First-principles data

O5Sr2W (space group #15) | LDA | isotropic shear modulus μ (Hill approximation): 59.94 GPa | Young's modulus (Voigt–Reuss–Hill average): 152.9 GPa | VRH Poisson's ratio: 0.275 | polycrystalline longitudinal sound velocity: 5.457 km/s | transverse wave speed cT in a polycrystalline solid: 3.039 km/s | θD^el: 417.6 K